DFT results

low-density amorphous form of SiO2, one Kr atom, energetically preferred site in one glass model, centered 3.49 Å from the nearest atom of the unperturbed network, closest approach Kr–O at 3.51 Å / r2SCAN+rVV10 (remark: not checked against measurements; the glass is a bond-switching model) / E_sol (vs. free gas, < 0 if bound) -0.26 eV / solution-energy zero-point correction ΔE_ZPE 0.00 eV
gas-phase reaction Ga(EtCp)3 → Ga(EtCp)2 + EtCp / a collision-limit estimate on PBE0-D3(BJ) (remark: not checked against measurements) / log10 of an upper bound on the high-pressure rate constant in s⁻¹ at 200 °C -5.9 / log10 of an upper bound on the high-pressure rate constant in s⁻¹ at 300 °C -1.0 / log10 of an upper bound on the high-pressure rate constant in s⁻¹ at 400 °C 2.4
corundum (alumina), gold at an interstitial site, total magnetization (μB): 1 for q = +2, 0 for q = +1 / r2SCAN (remark: the same atoms are lower as another defect; it has rearranged away from the named sites; this method missed its lab check) / E(2+/+) - E_VBM 2.20 eV / E_CBM - E(2+/+) 4.95 eV
adsorbed Ni(PF3)2 on Ni/Si-terminated NiSi(111) / r2SCAN+rVV10//rev-vdW-DF2 (remark: the same calculation in rev-vdW-DF2 missed its lab check) / E_f (vs. Ni(s), HF(g), PH3(g), H2(g)) -6.02 eV
hydroxylated monoclinic HfO2(-111), with 2.3 terminal OH and 2.3 bridging OH per nm², surface O atom (bonded to H and 2 Hf, and to Hf of the adsorbate; 0.5 Å below the adsorbate-free surface's top heavy atom) beside reacted HfI4 (split into HfI3 (on Hf and O) and I (on Hf)), coverage 0.76 per nm² / r2SCAN ΔSCF on r2SCAN+rVV10 geometries (remark: its lab check passed, but had no case like this; other products may be lower) / O 1s BE (vs. E_vac of the adsorbate-free surface, one-point calibration to experiment) 537.44 eV / EB(O 1s) − EB(substrate O 1s) 2.23 eV / O 1s XPS shift due to initial-state effects, measured from the substrate's own peak 1.50 eV / core-hole screening contribution to the O 1s BE shift relative to the substrate signal 0.73 eV
amorphous InZnO_x (In/Zn = 1/3), O atom (neighbours Zn at 1.91 Å (which has 5 O), Zn at 1.99 Å (4 O), Zn at 2.05 Å (4 O), In at 2.11 Å (5 O)), melt-quench model no. 4, without defects / r2SCAN ΔSCF (remark: not checked against measurements; a learned potential made the glass) / O 1s XPS binding energy shift vs. the mean over O atoms in the defect-free film -0.10 eV
InGaZnO4 in the amorphous phase, In atom (with a share of the trapped electrons; neighbours O at 2.15, 2.23, 2.31, 2.31 and 2.34 Å; nearest metal In at 2.81 Å; 2.98 Å from the defect) at interstitial H (charge -1; as a hydroxyl; nearest metals Zn at 2.2 Å, Zn at 2.3 Å, Ga at 2.4 Å, In at 2.7 Å and In at 3.0 Å) / LAK ΔSCF on r2SCAN geometries (remark: not checked against measurements; a learned potential made the glass; it may ionize in a larger cell; metals trap two of the electrons, and in HSE06 such forms are almost never as stable as charge +1; includes a lasting rearrangement of the glass; without the cell's charged background, about 0.2 eV higher per unit of positive charge) / In 3d XPS binding energy shift vs. the mean over In atoms in the defect-free film -0.64 eV
ZrCl4 on hydroxylated w-ZnO(0001) with 5.6 bridge-bonded OH per nm², molecularly adsorbed at 0.92 per nm² / HSE06-D3//r2SCAN+rVV10 (remark: not checked against measurements; the slab has an unscreened polarization field; a bond of the surface opens) / binding energy to the surface (negative if bound) -4.25 eV